[HSE06 hybrid DFT] I-42d ZnSiAs2(110) on F-43m SiGe(110) (remark: not checked against measurements): valence band lineup (film measured from the substrate) = -0.50 eV, conduction band lineup (film measured from the substrate) = 0.17 eV
[r2SCAN+rVV10 with HSE06 band edges] Ba₂NF(101̄4)/In₂S₃(001) junction (remark: this method missed its lab check): valence band lineup (film measured from the substrate) = 0.38 eV, conduction band lineup (film measured from the substrate) = 0.29 eV
[r2SCAN+rVV10 with HSE06 band edges] InSe(0001) (P6₃/mmc)/cubic C(110) junction: valence band lineup (film measured from the substrate) = 0.99 eV, conduction band lineup (film measured from the substrate) = -3.20 eV
[r2SCAN+rVV10 with HSE06 band edges] LaYO₃(001)/SrTa₄O₁₁(101̄2) junction: valence band lineup (film measured from the substrate) = 0.06 eV, conduction band lineup (film measured from the substrate) = 1.45 eV
[r2SCAN+rVV10 with dielectric-dependent hybrid r2SCAN band edges] MgSiAs₂(101)/ZnSnP₂(101) junction, coincidence cell 2 (remark: not checked against measurements): valence band lineup (film measured from the substrate) = -0.25 eV, conduction band lineup (film measured from the substrate) = -0.05 eV
[r2SCAN+rVV10 with HSE06 band edges] MgGeAs₂(001)/Ba₂BiSbO₆(011̄2) junction: valence band lineup (film measured from the substrate) = 1.32 eV, conduction band lineup (film measured from the substrate) = 0.24 eV
[r2SCAN+rVV10 with HSE06 band edges] F-43m CdSe(111)A on R-3m Al4C3(0001): valence band lineup (film measured from the substrate) = -0.25 eV, conduction band lineup (film measured from the substrate) = -1.00 eV
[r2SCAN+rVV10 with HSE06 band edges] BiOF(001)/Pb₂ZrTiO₆(110) [perovskite (100)] junction: valence band lineup (film measured from the substrate) = -1.94 eV, conduction band lineup (film measured from the substrate) = -0.97 eV
[r2SCAN+rVV10 with HSE06 band edges] P42/mnm TiO2(101) on P42/m La2Pd2O5(110): valence band lineup (film measured from the substrate) = -0.94 eV, conduction band lineup (film measured from the substrate) = -0.42 eV
[r2SCAN+rVV10 with HSE06 band edges] RbYS₂(0001)/BaMg₂Bi₂(0001) junction (remark: this method missed its lab check): valence band lineup (film measured from the substrate) = 0.05 eV
[r2SCAN+rVV10 with HSE06 band edges] Bi₂OS₂(001)/SrN₂O₆(100) junction: valence band lineup (film measured from the substrate) = 4.33 eV, conduction band lineup (film measured from the substrate) = -0.79 eV
[r2SCAN+rVV10] InSb(100)/AgInTe₂(001) junction, coincidence cell 2 (remark: not checked against measurements): valence band lineup (film measured from the substrate) = 0.05 eV
[r2SCAN+rVV10 with HSE06 band edges] PtAs₂(110)/CuInSe₂(110) junction: valence band lineup (film measured from the substrate) = 0.21 eV
[r2SCAN+rVV10] ZnGeAs₂(100)/Si₃Ge(110) [diamond structure (100)] junction, coincidence cell 3 (remark: not checked against measurements): valence band lineup (film measured from the substrate) = 0.30 eV, conduction band lineup (film measured from the substrate) = 0.44 eV
[r2SCAN+rVV10 with HSE06 band edges] AlInAs₂(001) [zincblende (100)]/ZnSnAs₂(100) junction, coincidence cell 3 (remark: not checked against measurements): valence band lineup (film measured from the substrate) = -0.33 eV, conduction band lineup (film measured from the substrate) = 0.42 eV
[r2SCAN+rVV10 with HSE06 band edges] PbTe(110)/InGaP₂(112) [zincblende (110)] junction (remark: this method missed its lab check): valence band lineup (film measured from the substrate) = 0.14 eV, conduction band lineup (film measured from the substrate) = -1.44 eV
[r2SCAN+rVV10 with HSE06 band edges] rhombohedral BaTiO₃(112̄0)/CdO(100) junction: valence band lineup (film measured from the substrate) = -0.31 eV, conduction band lineup (film measured from the substrate) = 2.47 eV
[r2SCAN+rVV10 with HSE06 band edges] ZnAs(010)/SrN₂O₆(110) junction: valence band lineup (film measured from the substrate) = 4.79 eV, conduction band lineup (film measured from the substrate) = -0.08 eV
[r2SCAN+rVV10 with HSE06 band edges] Fddd Sc2S3(001) on Fd-3m C(110) (remark: this method missed its lab check): valence band lineup (film measured from the substrate) = 0.13 eV
[r2SCAN+rVV10 with HSE06 band edges] Si(110)/trigonal SiO₂(101̄0) junction: valence band lineup (film measured from the substrate) = 4.18 eV, conduction band lineup (film measured from the substrate) = -2.57 eV; vs experiment: the interface of SiO2 with Si: valence band offset 4.8 eV (Si's edge is the higher), conduction band offset 3.3 eV (SiO2's edge is the higher, thermally grown amorphous SiO2 on crystalline Si)
[r2SCAN+rVV10 with HSE06 band edges] cubic C(110)/MoO₃(100) junction: valence band lineup (film measured from the substrate) = 1.46 eV, conduction band lineup (film measured from the substrate) = 3.56 eV
[r2SCAN+rVV10 with HSE06 band edges] Te(101̄0)/trigonal GeO₂(101̄1) junction (remark: this method missed its lab check): valence band lineup (film measured from the substrate) = 4.73 eV, conduction band lineup (film measured from the substrate) = -0.35 eV
[r2SCAN+rVV10 with HSE06 band edges] K₂PdCl₆(111)/Bi₂Te₃(0001) junction: valence band lineup (film measured from the substrate) = -1.79 eV, conduction band lineup (film measured from the substrate) = 0.26 eV
[r2SCAN+rVV10 with HSE06 band edges] rhombohedral GeTe(112̄0)/InGaAs₂(100) [zincblende (110)] junction (remark: this method missed its lab check): valence band lineup (film measured from the substrate) = 0.71 eV